{"compound": "monoclinic zirconia", "system": "La_{Zr}–Hᵢ complex, charge -2", "method": "r²SCAN", "remark": "such values missed their lab check", "initial-state chemical shift of the oxygen 1s binding energy for one atom 3.0 Å from the centre of the defect, referenced to the perfect lattice [eV]": -0.31, "O 1s binding energy shift from the defect-free crystal in the initial-state approximation, for one atom 3.2 Å from the defect centre (lower value of 2 site types at this distance) [eV]": -0.54, "initial-state ΔEB(O 1s) w.r.t. perfect crystal (one atom at r = 3.2 Å from defect center, higher-valued of 2 site types at this r) [eV]": -0.30, "initial-state chemical shift of the oxygen 1s binding energy for one atom 3.5 Å from the centre of the defect, referenced to the perfect lattice [eV]": -0.45, "initial-state chemical shift of the oxygen 1s binding energy for one atom 3.6 Å from the centre of the defect, referenced to the perfect lattice [eV]": -0.44, "initial-state chemical shift of the oxygen 1s binding energy for one atom 3.7 Å from the centre of the defect, referenced to the perfect lattice [eV]": -0.55}